M11 predicts that a Pb-on-Ga substitution (next to 4 P) in Ga3Al4P6As (R3m, No. 160) (substituted fraction x = 1/9) (remark: doubtful: the result may have an error that comes from the set-up or the analysis) has a calculated largest Eg near the Fermi energy of 4.150 eV. HSE12s gives the (110) surface of Zr4CoAg (P4/mmm, No. 123) (6.8 Å thin film) (remark: doubtful: the cells may be in different spin or electronic states, so their differences needn't come from the stated change) a spin polarization near EF of 39.93 %. PET-OMat-S (machine-learned potential) gives MgBe2S3 (Cc, No. 9) a volume per atom of 17 Å³/atom. HSE06 gives Fr2ScAgCl6 (Fm-3m, No. 225) a volume per atom of 30 Å³/atom. PBEsol gives MgZrPdAg (F-43m, No. 216) an elastic stiffness constant C44 of 45.99 GPa, a ν (Hill average) of 0.368, a polycrystalline longitudinal elastic wave velocity vl of 4.612 km/s, a transverse elastic wave velocity in the polycrystal of 2.106 km/s and a θD from the mean sound velocity of 271.0 K. BEEF-vdW predicts that Pb3SnSe4 (I4/mmm, No. 139) (remark: doubtful: it includes the strain energy of another functional's geometry) has a ΔEf of -0.6 eV atom⁻¹. PBEsol gives ZnCd3SSeTe2 (Pm, No. 6) a ΔEf of -0.5 eV atom⁻¹. SCAN gives a neutral Cu-on-Ag antisite in AgCuAl3 (I4mm, No. 107) (45-site supercell) (remark: doubtful) a DOS near EF (about ±0.4 eV) of 0.313 states/eV per atom. PET-OMat-S (machine-learned potential) gives SrMnSi (P4/nmm) (remark: doubtful: it relaxed to a cell whose proportions differ from the given one's by over 8%) a B0 of 43 GPa. PBEsol gives ZrFe2OsB2 (Cmmm, No. 65) a net magnetization of 0.4 Bohr magnetons per atom. r²SCAN gives the (100) surface of Ga3NPSb (Imm2, No. 44) (5.5 Å thin film) a WF of 4.6 eV. PBEsol predicts that Hf2CuGa2 (P4/mbm) has a calculated band gap of 0.0 eV. PBEsol predicts that neutral interstitial Ge in SnGe11 (C222, No. 21) (24-site supercell) has a DOS near EF (about ±0.4 eV) of 0.281 states/eV per atom. DD-r2SCANH predicts that Zn2InPN4 (Pmn21, No. 31) has a calculated largest Eg near the Fermi energy of 3.274 eV and a calculated HOMO-LUMO gap of 3.274 eV. HSE06 gives Ti2MoP2 (P4/mbm, No. 127) a DOS near EF (about ±0.4 eV) of 0.421 states/eV per atom, a GH of 117.7 GPa, a Hill-averaged Young's modulus of 294.0 GPa, an elastic stiffness constant C11 of 352.2 GPa, an elastic stiffness constant C12 of 102.6 GPa and an elastic stiffness constant C13 of 135.4 GPa. r²SCAN gives a neutral Rb-on-Cs antisite in CsRbK2Cl4 (P2/m, No. 10) (32-site supercell) a calculated largest Eg near the Fermi energy of 5.542 eV and a calculated HOMO-LUMO gap of 5.542 eV.